Calculated properties

Mg₈RuAu₂ (Immm) by DFT-r2SCAN => volume-specific absorption cross-section σ_abs/V of a small sphere in H₂O (400–700 nm) 16 μm²/μm³, volume-specific absorption cross-section σ_abs/V of a small sphere in H₂O (700–1350 nm) 4.7 μm²/μm³